DFT results

HSE06-D3(BJ) gives the band of the torsion of OH bonded to Si (one mode per cell) at the reacting site after the step O-HfBr3* + NH3 → O-HfBr2(NH2)* + HBr (earlier: HfBr4 binds at O-H and loses Br as HBr) on α-cristobalite SiO2(101) surface with 4.9 single silanol groups per nm² (1.6 nm² cell) (remark: such values missed their lab check in r2SCAN+rVV10; the product may have lower forms) a harmonic vibrational frequency of 858 cm^-1.

r²SCAN+rVV10 gives the band of the C-C stretch of CH3 bonded to C (mixed with the rock of CH3 bonded to C; the higher in wavenumber of 2 such; 2 modes per cell) at the reacting site after the step O-H* + Hf(NEtMe)4 → O-Hf(NEtMe)3* + HNEtMe on Si(100)-(2×1), with one OH and one H on each dimer, and every OH on the same side of the row (1.2 nm² cell) (remark: the product may have lower forms) an intensity-weighted average harmonic wavenumber of 1075 cm^-1.

r²SCAN+rVV10 predicts that the band of the scissor of NH2 bonded to Hf and Si (3 modes per cell) at the reacting site after the step N-HfCl3* + N2H4 → N-HfCl2(NHNH2)* + HCl (earlier: HfCl4 binds at N-H and loses Cl as HCl) on β-Si3N4(0001) surface terminated with 6.0 NH2 and 6.0 NH per nm² (1.5 nm² cell) (remark: such values missed their lab check in r2SCAN+rVV10; the product may have lower forms) has an intensity-weighted average harmonic wavenumber of 1565 cm^-1 and a harmonic wavenumber with deuterium substituted for hydrogen of 1159 cm^-1.